| crystal | symmetry | method | result |
|---|---|---|---|
| Sc6PdSi2 | P-62m, #189 | r2SCAN | energy of formation -0.62 eV per atom |
| Ga4AlAsSb4 | Cm, #8 | HSE06 | lattice constant a 14.19 Å; lattice constant b 4.288 Å; lattice constant c 10.48 Å; density 5.199 g/cm³; mean distance to the nearest neighbour 2.584 Å; β of the conventional cell 119.6 ° |